Computed values

compound  case  theory  remark  energy of the conduction valley at K relative to the valley between Γ and K (undoped host) [eV]  change on doping in the energy of the conduction valley at K relative to the valley between Γ and K [eV]
Te-substituted 2H-MoS2 (P63/mmc, 6.25% of the S sublattice, 2.3×10²¹ dopants/cm³)  bulk layered compound, periodic impurities in the neutral charge state, lattice vectors from r2SCAN+rVV10 before doping, SOC off  TASK on r2SCAN+rVV10 geometries  not checked against measurements  -0.072  0.160
2H-MoS2 (P63/mmc) with V on 3.12% of the Mo sites (5.8×10²⁰ cm⁻³)  bulk layered crystal, periodic array of neutral dopants, at the undoped r2SCAN+rVV10 lattice, no spin-orbit coupling  HSE06 on r2SCAN+rVV10 geometries  not checked against measurements  -0.001  -0.017